Relaxed structures from a DFT study of these cases:
- C on O's site with added H near the interface of amorphous HfO2 on amorphous InGa3Zn2O8
- C on O's site near the interface of amorphous HfO2 on amorphous InGa3Zn2O8

They can include metastable forms and reference structures, such as a clean host or a free molecule. Learned potentials proposed many of the starting structures, and made any amorphous part.

A periodic cell (CGa30HHf40In10O159Zn20, charge +5), relaxed in HSE06:
261
Lattice="11 0 0 0 11 0 0 0 25.96" pbc="T T T"
Ga 0.901 4.922 0.191
O 0.639 1.427 0.526
Ga 1.865 9.363 0.59
O 4.461 10.95 0.645
O 4.573 5.734 0.708
O 0.67 7.985 0.717
O 10.285 5.857 0.928
O 3.52 8.47 0.91
Zn 4.872 1.872 0.964
In 9.71 2.424 1.072
O 7.741 9.93 1.336
O 1.875 5.608 1.652
O 7.309 5.877 1.683
Zn 7.325 0.826 1.754
Zn 7.197 7.954 1.803
In 9.819 9.866 1.917
O 1.018 10.349 1.949
Zn 5.798 4.601 2.043
O 3.253 1.979 2.105
O 6.271 2.645 2.139
Ga 4.613 9.784 2.11
Ga 1.467 1.343 2.219
Zn 2.76 3.87 2.322
Ga 0.497 6.846 2.265
In 3.487 6.834 2.447
O 9.239 7.842 2.356
O 9.383 0.882 2.506
O 8.945 3.662 2.547
O 0.912 3.169 2.614
Ga 8.996 5.517 2.556
O 5.342 8.09 2.81
O 5.856 0.071 3.024
O 1.715 7.898 3.17
O 4.206 4.838 3.291
O 3.4 10.2 3.426
Zn 7.574 2.868 3.639
O 10.675 5.779 3.555
Zn 4.128 1.047 3.68
Ga 1.572 9.713 3.714
O 1.233 0.754 4.074
Ga 0.468 4.197 4.088
O 10.312 9.709 4.13
O 8.235 6.063 4.263
In 10.144 0.878 4.529
In 9.128 7.945 4.497
Ga 6.824 10.637 4.499
O 3.683 6.968 4.703
Ga 5.566 7.838 4.667
O 7.179 8.869 4.695
O 8.076 0.993 4.954
O 10.449 3.004 5.082
O 6.703 3.593 5.146
Ga 3.739 5.1 5.096
O 3.729 2.023 5.236
O 1.911 4.732 5.188
Ga 7.366 5.212 5.604
O 1.73 9.388 5.572
O 5.934 6.357 5.7
Ga 2.86 8.052 5.944
O 5.93 0.226 6
In 1.995 1.228 6.021
Zn 5.171 2.844 6.162
O 4.648 8.69 6.3
O 9.883 7.834 6.428
Zn 0.019 9.4 6.484
O 10.9 0.418 6.583
Ga 7.51 1.096 6.761
Ga 10.589 3.302 6.872
O 4.17 4.503 6.851
Zn 1.783 5.232 7.146
Ga 4.781 10.356 7.102
O 8.23 5.188 7.265
O 3.096 0.024 7.401
O 1.276 2.683 7.357
O 10.879 5.016 7.42
O 2.249 7.178 7.431
Zn 5.626 7.228 7.372
Ga 9.654 6.396 7.511
O 6.402 2.29 7.61
O 9.219 2.3 7.633
O 8.374 10.765 7.762
Ga 9.987 0.619 8.261
O 7.258 7.686 8.273
In 7.807 3.552 8.641
O 0.362 9.793 8.553
O 5.761 10.358 8.657
Ga 4.428 4.556 8.758
Ga 7.401 9.438 8.754
Ga 2.163 10.344 8.835
Zn 2.061 2.737 9.04
O 4.652 6.619 8.97
O 2.6 5.108 9.199
Ga 2.907 7.256 9.173
Zn 5.583 1.38 9.296
O 10.18 6.971 9.256
O 4.051 2.764 9.359
O 6.196 4.627 9.503
O 3.324 9.098 9.534
Ga 10.446 8.747 9.777
O 1.916 0.786 9.906
O 7.272 1.973 10.114
In 6.501 6.627 10.052
O 8.762 9.442 10.062
O 10.002 1.072 10.158
O 8.974 4.072 10.408
Ga 9.579 5.828 10.619
O 1.812 7.1 10.694
O 6.333 8.677 10.679
Ga 4.744 9.661 10.719
O 4.905 0.461 10.948
O 1.639 3.231 10.935
Ga 1.826 5.181 10.922
Ga 8.354 0.887 11.113
Zn 0.623 0.262 11.243
In 3.349 1.759 11.226
O 8.236 6.86 11.217
O 0.249 9.355 11.365
Zn 7.192 3.492 11.511
O 0.024 5.128 11.51
In 10.55 3.01 11.714
Ga 7.939 8.729 11.695
Ga 1.152 7.983 12.214
O 5.841 5.938 12.345
O 4.341 8.96 12.386
O 8.262 10.51 12.366
O 7.831 1.955 12.639
O 2.481 0.561 12.737
O 4.19 3.091 12.693
C 6.508 4.94 12.717
O 10.842 1.227 12.805
O 2.261 5.618 12.793
O 10.679 7.231 13.037
Zn 5.633 7.831 13.241
H 4.683 2.536 13.326
O 7.495 8.253 13.438
O 9.638 4.044 13.517
Zn 9.88 10.573 13.488
Ga 2.895 4.065 13.618
Hf 0.151 5.409 13.634
Zn 3.307 9.978 13.576
O 1.234 3.34 13.683
O 2.059 8.366 13.791
O 6.763 4.811 14.007
Hf 7.251 0.902 14.242
Hf 1.488 1.328 14.311
Zn 8.672 7.479 14.611
O 3.945 5.104 14.755
O 5.64 2.097 14.893
Hf 3.013 6.986 14.865
O 4.851 7.801 15.047
O 0.221 10.743 14.952
O 5.821 10.564 15.105
O 8.638 10.758 15.089
Hf 8.61 4.22 15.248
O 9.711 5.979 15.172
O 1.338 5.764 15.306
O 8.363 2.243 15.395
O 3.086 2.335 15.364
O 2.743 10.733 15.388
Hf 5.291 3.94 15.586
O 0.535 2.079 16.051
Hf 9.815 1.026 16.247
Hf 4.473 0.708 16.257
O 7.729 7.704 16.381
Hf 6.04 8.934 16.369
Hf 1.159 9.536 16.417
O 6.937 4.726 16.497
O 2.495 7.903 16.576
O 10.678 7.97 16.702
O 9.862 4.236 16.913
Hf 0.048 5.938 16.865
Hf 2.098 2.86 17.179
O 4.319 3.772 17.252
O 4.592 9.902 17.398
O 10.303 10.42 17.424
O 5.915 1.292 17.638
O 5.342 7.471 17.754
Hf 9.028 8.655 17.818
O 3.4 1.519 17.921
O 1.519 4.661 17.858
O 7.363 9.84 17.898
Hf 6.734 6.098 18.001
O 2.001 10.097 18.05
O 9.413 1.739 18.065
Hf 3.447 8.263 18.448
O 1.009 1.966 18.69
O 8.296 6.983 18.831
Hf 5.228 2.86 18.903
Hf 10.339 3.483 18.906
O 10.685 5.857 18.882
O 1.563 7.727 19.177
O 5.914 4.875 19.253
Hf 6.544 0.174 19.384
Hf 10.135 0.3 19.387
Hf 2.711 0.47 19.532
O 3.623 6.383 19.477
O 10.052 9.006 19.512
O 6.953 2.224 19.839
O 8.759 4.37 19.8
Hf 1.654 5.764 19.855
O 4.709 1.029 20.056
O 3.513 9.553 20.054
O 8.372 10.938 20.271
O 0.857 10.871 20.384
O 9.956 2.05 20.536
O 4.13 3.469 20.45
O 0.627 4.024 20.45
Hf 9.424 6.229 20.492
Hf 0.792 8.833 20.705
O 6.218 9.79 20.941
Hf 4.607 5.367 21.112
O 2.425 1.687 21.21
O 0.266 6.832 21.289
Hf 7.757 3.335 21.378
O 8.242 7.594 21.412
Hf 0.607 2.313 21.646
O 2.574 5.665 21.673
O 6.554 4.93 21.799
O 5.285 7.195 21.918
Hf 4.446 9.106 21.903
Hf 8.133 9.58 21.874
O 10.271 9.507 22.015
Hf 4.261 2.093 22.107
O 2.33 8.47 22.084
O 8.992 5.204 22.217
O 4.261 0.017 22.545
O 6.286 2.245 22.504
O 4.215 4.065 22.887
Hf 7.169 6.611 22.886
O 8.748 2.735 23.054
Hf 1.697 6.8 23.112
O 0.539 3.475 23.237
O 0.454 0.958 23.327
O 7.18 8.652 23.467
O 8.677 10.714 23.534
Hf 10.677 10.184 23.838
Hf 9.672 4.363 23.968
O 0.388 8.245 23.963
O 4.311 8.941 24.029
O 3.227 1.769 24.074
Hf 7.159 2.164 24.428
O 5.857 5.955 24.441
O 3.171 6.383 24.384
O 0.358 5.808 24.48
O 8.649 6.389 24.482
O 6.125 0.302 24.64
Hf 3.969 10.883 24.59
Hf 1.322 2.195 24.769
Hf 4.187 4.487 24.811
O 1.966 10.385 25.036
O 8.09 3.87 25.168
Hf 7.515 9.936 25.177
O 5.466 3.007 25.373
Hf 10.236 7.37 25.383
Hf 4.695 7.471 25.381
O 9.621 9.373 25.523
O 10.73 3.522 25.594
O 2.385 3.851 25.571
Zn 7.307 5.517 25.775
O 8.238 1.22 25.915
O 6.407 8.304 25.94

A periodic cell (CGa30HHf40In10O159Zn20, charge +4, net moment 1 μB), relaxed in HSE06:
261
Lattice="11 0 0 0 11 0 0 0 25.96" pbc="T T T"
Ga 0.893 4.847 0.207
O 0.63 1.302 0.402
Ga 1.846 9.314 0.578
O 4.541 5.718 0.692
O 0.665 7.925 0.73
O 4.338 10.964 0.673
O 10.27 5.817 0.924
O 3.508 8.442 0.921
Zn 4.77 1.882 1.006
In 9.751 2.414 1.123
O 7.682 9.934 1.321
Zn 7.28 0.832 1.718
O 1.848 5.491 1.701
O 7.239 5.861 1.672
Zn 7.123 7.949 1.81
In 9.765 9.833 1.865
O 1.005 10.317 1.931
Ga 1.405 1.272 2.145
O 6.232 2.608 2.135
Zn 5.752 4.574 2.057
Ga 4.533 9.763 2.123
O 3.158 1.999 2.188
Ga 0.51 6.763 2.264
O 9.118 7.801 2.338
O 0.608 3.011 2.404
O 9.332 0.846 2.497
Ga 8.916 5.559 2.542
In 3.47 6.765 2.462
O 8.898 3.69 2.56
Zn 2.652 3.824 2.702
O 5.264 8.057 2.856
O 5.782 0.041 3.022
O 1.698 7.849 3.163
O 4.273 4.902 3.349
O 10.599 5.761 3.541
O 3.331 10.146 3.461
Zn 7.547 2.843 3.624
Zn 4.04 0.984 3.714
Ga 1.485 9.663 3.721
Ga 0.212 4.055 3.901
O 10.312 9.659 4.029
O 1.177 0.741 4.076
O 8.174 6.051 4.285
In 10.1 0.797 4.518
In 9.092 7.939 4.477
Ga 6.774 10.631 4.489
O 1.943 4.286 4.582
Ga 5.52 7.836 4.696
O 7.139 8.867 4.685
O 3.525 6.902 4.829
O 8.047 0.952 4.959
O 10.295 2.93 5.034
O 6.643 3.534 5.126
Ga 3.528 5.054 5.133
O 3.695 1.93 5.296
Ga 7.243 5.171 5.565
O 1.641 9.377 5.59
O 5.911 6.409 5.749
O 5.917 0.221 6.01
In 1.907 1.24 6.025
Ga 2.821 8.097 6
Zn 5.102 2.856 6.153
O 4.62 8.683 6.32
O 9.765 7.911 6.434
O 10.831 0.362 6.649
Zn 0.009 9.368 6.659
Ga 7.481 1.123 6.762
Ga 10.457 3.38 6.793
O 4.122 4.517 6.832
O 10.545 5.16 7.13
Ga 4.782 10.352 7.11
O 1.087 2.682 7.33
O 7.955 5.162 7.299
O 3.097 0.038 7.425
Zn 5.695 7.244 7.433
Ga 9.129 6.602 7.548
O 6.32 2.29 7.611
O 9.092 2.335 7.581
O 2.154 7.462 7.603
Zn 1.034 5.943 7.829
O 8.312 10.809 7.852
O 7.443 7.617 8.233
Ga 9.895 0.716 8.276
In 7.693 3.571 8.725
Ga 4.319 4.642 8.709
O 0.476 9.745 8.675
O 5.779 10.256 8.651
Ga 7.5 9.382 8.826
Ga 2.215 10.378 8.886
Zn 1.932 2.696 8.967
O 4.64 6.704 9.012
O 10.282 6.878 9.095
Zn 5.465 1.416 9.168
O 3.873 2.886 9.266
O 2.453 5.457 9.305
Ga 2.901 7.423 9.324
O 6.038 4.621 9.609
O 3.388 9.185 9.669
O 1.869 0.836 9.919
Ga 10.739 8.598 9.916
O 8.994 9.285 10.043
O 9.868 1.149 10.165
O 7.07 2.078 10.151
O 9.166 4.055 10.185
In 6.411 6.579 10.252
Ga 9.598 5.803 10.465
O 1.375 7.588 10.629
O 6.491 8.733 10.568
Ga 4.903 9.756 10.685
O 4.852 0.567 10.803
O 1.476 3.291 10.814
Ga 1.711 5.163 10.944
O 8.293 6.836 11.103
Zn 0.516 0.364 11.187
Ga 8.201 1.066 11.151
In 3.295 1.841 11.217
O 10.975 5.279 11.567
Ga 8.098 8.771 11.638
In 10.435 3.07 11.658
Zn 6.224 3.19 11.674
O 0.038 9.565 11.771
O 4.332 3.273 12.311
H 7.732 5.089 12.305
O 8.173 10.629 12.299
O 5.897 6.022 12.389
Ga 1.068 8.148 12.411
O 4.604 9.096 12.394
O 2.322 5.773 12.608
O 2.581 0.603 12.74
O 7.59 2.072 12.662
O 10.898 1.358 12.799
C 6.75 5.073 12.779
Ga 3.141 4.215 13.295
O 10.716 7.287 13.296
Zn 5.83 7.908 13.291
Zn 10.024 10.563 13.336
O 7.719 8.248 13.355
O 9.73 4.006 13.529
O 1.497 3.454 13.607
Zn 3.461 10.034 13.557
Hf 0.229 5.369 13.677
O 2.209 8.419 13.824
O 6.828 4.744 14.089
Hf 7.336 0.84 14.242
Hf 1.644 1.44 14.29
Zn 8.982 7.56 14.549
O 4.014 5.116 14.649
Hf 3.134 7.001 14.888
O 0.401 10.824 14.939
O 5.787 2.009 15.024
O 4.976 7.795 15.044
O 8.839 10.723 14.955
O 5.963 10.499 15.145
O 9.789 5.883 15.196
Hf 8.635 4.173 15.268
O 1.437 5.794 15.291
O 8.502 2.181 15.36
O 3.258 2.326 15.393
O 2.908 10.72 15.377
Hf 5.286 3.858 15.52
O 0.65 2.177 16.003
Hf 9.979 0.995 16.166
Hf 4.589 0.679 16.269
O 7.873 7.735 16.287
Hf 6.155 8.888 16.417
Hf 1.275 9.54 16.368
O 6.957 4.614 16.524
O 2.626 7.903 16.586
O 10.795 7.938 16.653
Hf 0.12 5.9 16.86
O 9.901 4.207 16.953
Hf 2.222 2.897 17.171
O 4.382 3.808 17.26
O 10.401 10.376 17.37
O 4.726 9.873 17.485
O 6.008 1.256 17.682
O 5.424 7.402 17.745
O 1.614 4.699 17.843
Hf 9.123 8.599 17.768
O 3.512 1.531 17.922
O 7.479 9.802 17.907
O 9.522 1.682 18.011
Hf 6.775 5.991 18.008
O 2.102 10.101 18.004
Hf 3.527 8.245 18.465
O 1.133 1.989 18.657
O 8.344 6.93 18.78
Hf 5.27 2.824 18.899
Hf 10.372 3.43 18.885
O 10.734 5.859 18.869
O 1.622 7.724 19.167
O 5.965 4.832 19.303
Hf 6.573 0.129 19.386
Hf 10.143 0.235 19.35
Hf 2.749 0.473 19.5
O 3.674 6.369 19.492
O 10.093 8.976 19.494
O 8.799 4.334 19.798
Hf 1.688 5.753 19.839
O 6.987 2.186 19.865
O 4.742 0.997 20.069
O 3.516 9.534 20.076
O 0.886 10.847 20.316
O 8.399 10.905 20.282
O 4.159 3.436 20.446
O 0.66 4.001 20.421
O 10.005 1.994 20.488
Hf 9.453 6.203 20.47
Hf 0.844 8.823 20.698
O 6.244 9.748 20.946
Hf 4.619 5.331 21.13
O 2.45 1.649 21.202
O 0.29 6.815 21.27
Hf 7.76 3.318 21.387
O 8.263 7.565 21.397
Hf 0.63 2.285 21.609
O 2.586 5.638 21.669
O 6.56 4.897 21.831
O 5.302 7.168 21.915
Hf 4.467 9.082 21.908
Hf 8.172 9.549 21.871
O 10.316 9.498 22.009
Hf 4.277 2.057 22.106
O 2.338 8.44 22.104
O 9.007 5.186 22.206
O 6.291 2.215 22.522
O 4.289 10.989 22.556
O 4.213 4.029 22.892
Hf 7.178 6.592 22.88
O 8.746 2.704 23.052
Hf 1.681 6.763 23.105
O 0.509 3.452 23.194
O 0.477 0.919 23.271
O 7.189 8.629 23.458
O 8.704 10.665 23.547
Hf 10.715 10.155 23.85
Hf 9.662 4.337 23.959
O 0.36 8.195 23.958
O 4.325 8.916 24.028
O 3.211 1.718 24.063
O 5.843 5.945 24.429
O 3.159 6.367 24.375
Hf 7.141 2.158 24.453
O 0.35 5.766 24.487
O 8.637 6.374 24.48
Hf 3.947 10.849 24.594
O 6.107 0.271 24.689
Hf 1.3 2.179 24.717
Hf 4.167 4.466 24.818
O 1.944 10.27 24.983
O 8.048 3.877 25.133
Hf 7.509 9.91 25.166
O 5.428 2.979 25.396
Hf 10.229 7.324 25.389
Hf 4.68 7.442 25.378
O 2.356 3.826 25.499
O 10.707 3.476 25.572
O 9.631 9.346 25.559
Zn 7.275 5.51 25.768
O 8.245 1.231 25.912
O 6.392 8.28 25.936

A periodic cell (CGa30HHf40In10O159Zn20, charge +4, net moment 1 μB), relaxed in HSE06:
261
Lattice="11 0 0 0 11 0 0 0 25.96" pbc="T T T"
Ga 0.883 4.837 0.202
O 0.618 1.285 0.395
Ga 1.838 9.298 0.566
O 4.536 5.705 0.688
O 0.662 7.907 0.723
O 4.331 10.962 0.672
O 10.256 5.805 0.927
O 3.503 8.433 0.91
Zn 4.765 1.881 0.994
In 9.741 2.406 1.113
O 7.667 9.926 1.316
Zn 7.268 0.824 1.708
O 1.837 5.483 1.692
O 7.231 5.85 1.665
Zn 7.116 7.938 1.803
In 9.754 9.828 1.856
O 0.996 10.3 1.92
Zn 5.739 4.57 2.049
Ga 1.398 1.262 2.129
O 6.221 2.606 2.134
Ga 4.526 9.757 2.112
O 3.151 1.996 2.175
Ga 0.502 6.757 2.26
O 9.111 7.799 2.325
O 0.597 3.001 2.386
In 3.461 6.763 2.438
O 9.319 0.838 2.493
Ga 8.912 5.556 2.526
O 8.903 3.685 2.56
Zn 2.639 3.82 2.678
O 5.25 8.054 2.846
O 5.776 0.039 3.015
O 1.695 7.839 3.156
O 4.254 4.914 3.337
O 10.592 5.76 3.538
O 3.327 10.143 3.451
Zn 7.543 2.845 3.612
Zn 4.04 0.985 3.691
Ga 1.485 9.652 3.705
Ga 0.192 4.047 3.876
O 1.168 0.734 4.049
O 10.302 9.649 4.028
O 8.168 6.058 4.265
In 10.09 0.8 4.5
In 9.074 7.941 4.467
Ga 6.767 10.638 4.484
O 1.925 4.264 4.557
Ga 5.491 7.852 4.683
O 7.121 8.872 4.681
O 3.501 6.911 4.848
O 8.042 0.954 4.959
O 10.286 2.937 5.029
O 6.631 3.556 5.1
Ga 3.489 5.063 5.103
O 3.705 1.893 5.298
Ga 7.228 5.191 5.539
O 1.639 9.387 5.58
O 5.908 6.435 5.735
O 5.916 0.228 6.009
In 1.902 1.205 5.991
Ga 2.798 8.096 6.028
Zn 5.103 2.862 6.121
O 4.598 8.704 6.316
O 9.746 7.909 6.435
O 10.815 0.351 6.594
Zn 10.99 9.368 6.614
Ga 7.488 1.113 6.764
Ga 10.49 3.381 6.784
O 4.099 4.517 6.781
Ga 4.749 10.377 7.092
O 10.53 5.149 7.2
O 1.106 2.649 7.296
O 7.93 5.205 7.28
O 3.061 0.042 7.44
Zn 5.709 7.294 7.403
O 6.347 2.324 7.585
O 9.127 2.32 7.573
Ga 9.105 6.625 7.569
O 2.084 7.532 7.643
Zn 0.97 5.998 7.933
O 8.312 10.803 7.871
Ga 9.932 0.666 8.255
O 7.411 7.668 8.278
Ga 4.278 4.726 8.628
O 5.75 10.353 8.633
In 7.766 3.593 8.665
O 0.386 9.861 8.694
Zn 1.978 2.656 8.912
O 4.595 6.705 8.912
Ga 7.453 9.435 8.877
Ga 2.19 10.385 8.916
Zn 5.436 1.417 9.084
O 10.201 6.921 9.137
O 3.89 2.982 9.245
O 2.405 5.527 9.361
Ga 2.872 7.46 9.357
O 6.056 4.668 9.539
O 3.404 9.216 9.692
Ga 10.701 8.647 9.933
O 1.871 0.84 9.955
O 9.846 1.143 10.134
O 7.076 2.096 10.111
O 8.966 9.33 10.144
O 9.147 4.088 10.214
In 6.326 6.679 10.25
Ga 9.526 5.854 10.538
O 1.309 7.775 10.6
O 6.457 8.873 10.565
O 1.43 3.259 10.724
Ga 4.864 9.898 10.745
O 4.767 0.72 10.752
Ga 1.709 5.065 10.996
Ga 8.216 1.099 11.086
Zn 5.896 3.391 11.054
Zn 0.453 0.397 11.166
O 8.175 6.83 11.191
In 3.212 1.954 11.288
O 10.973 5.342 11.566
In 10.464 3.145 11.717
Ga 8.021 8.835 11.693
O 0.035 9.638 11.897
O 5.273 6.469 12.037
O 4.301 3.551 12.093
H 7.816 4.201 12.089
O 7.951 10.797 12.33
Ga 1.074 8.154 12.434
O 2.369 5.942 12.493
O 4.647 9.415 12.491
O 7.711 2.248 12.734
C 7.26 3.523 12.741
Ga 4.105 5.255 12.664
O 10.812 1.38 12.777
O 2.579 0.773 12.859
O 10.699 7.316 13.31
Zn 5.727 7.993 13.251
O 1.262 3.588 13.379
O 7.655 8.327 13.396
Zn 10.236 10.534 13.466
O 9.677 4.058 13.551
Zn 3.383 10.156 13.645
Hf 0.24 5.373 13.704
O 6.922 4.049 13.915
O 2.209 8.434 13.874
Hf 1.548 1.833 14.192
Hf 7.382 0.689 14.265
O 4.184 5.254 14.52
Zn 8.963 7.524 14.499
O 5.724 1.837 14.943
O 8.957 10.657 14.942
Hf 3.143 7.032 14.967
O 0.555 10.962 15.005
O 4.979 7.856 15.062
O 9.787 5.864 15.229
O 3.224 2.422 15.344
Hf 8.636 4.111 15.321
O 1.466 5.781 15.312
O 6.12 10.435 15.262
O 8.522 2.095 15.371
Hf 5.153 3.712 15.373
O 3.092 10.524 15.538
O 0.627 2.333 16.003
Hf 10.052 0.989 16.187
Hf 4.647 0.59 16.311
O 6.877 4.65 16.327
O 7.898 7.68 16.288
Hf 1.35 9.561 16.386
Hf 6.201 8.812 16.474
O 2.662 7.875 16.673
O 10.854 7.921 16.666
Hf 0.125 5.887 16.87
O 9.849 4.212 17.02
Hf 2.267 2.913 17.177
O 4.402 3.773 17.195
O 10.457 10.361 17.377
O 6.07 1.256 17.677
O 4.87 9.864 17.66
O 5.436 7.336 17.761
Hf 9.177 8.549 17.767
O 3.549 1.505 17.892
O 1.629 4.693 17.864
Hf 6.799 5.93 17.923
O 7.565 9.77 17.911
O 9.563 1.661 18.023
O 2.151 10.072 18.046
Hf 3.562 8.221 18.527
O 1.188 1.971 18.647
O 8.358 6.875 18.749
Hf 5.298 2.801 18.873
Hf 10.396 3.403 18.902
O 10.756 5.858 18.886
O 6.02 4.766 19.227
O 1.651 7.707 19.208
Hf 6.554 0.07 19.354
Hf 10.129 0.194 19.362
Hf 2.752 0.477 19.493
O 3.693 6.336 19.511
O 10.109 8.94 19.503
O 8.833 4.304 19.824
O 6.987 2.147 19.875
Hf 1.691 5.734 19.855
O 4.741 0.976 20.059
O 3.486 9.518 20.133
O 0.883 10.839 20.317
O 8.38 10.875 20.28
O 4.181 3.423 20.425
O 0.681 3.972 20.432
O 10.019 1.96 20.489
Hf 9.453 6.195 20.464
Hf 0.873 8.817 20.714
O 6.232 9.714 20.944
Hf 4.615 5.31 21.137
O 2.455 1.636 21.211
O 0.292 6.801 21.286
Hf 7.756 3.292 21.372
O 8.252 7.556 21.382
Hf 0.633 2.256 21.619
O 2.59 5.622 21.684
O 6.56 4.882 21.801
O 5.295 7.147 21.924
Hf 4.472 9.069 21.927
Hf 8.164 9.533 21.867
O 10.312 9.494 22.005
Hf 4.286 2.04 22.092
O 2.331 8.426 22.145
O 8.995 5.198 22.216
O 6.292 2.202 22.528
O 4.302 10.982 22.565
O 4.214 4.009 22.884
Hf 7.179 6.573 22.868
O 8.748 2.693 23.043
Hf 1.666 6.746 23.11
O 0.506 3.438 23.196
O 0.474 0.903 23.277
O 7.18 8.612 23.454
O 8.694 10.65 23.548
Hf 10.704 10.142 23.849
Hf 9.658 4.325 23.95
O 0.339 8.181 23.961
O 4.323 8.91 24.04
O 3.208 1.711 24.065
Hf 7.141 2.146 24.449
O 5.837 5.924 24.42
O 3.151 6.349 24.379
O 0.337 5.755 24.493
O 8.624 6.367 24.485
Hf 3.941 10.846 24.595
O 6.105 0.262 24.698
Hf 1.297 2.169 24.717
Hf 4.16 4.45 24.808
O 1.94 10.26 24.978
O 8.046 3.866 25.127
Hf 7.499 9.891 25.16
O 5.428 2.971 25.393
Hf 10.211 7.314 25.391
Hf 4.678 7.424 25.367
O 2.352 3.814 25.503
O 10.701 3.465 25.569
O 9.62 9.337 25.564
Zn 7.266 5.496 25.76
O 8.244 1.228 25.915
O 6.389 8.259 25.932
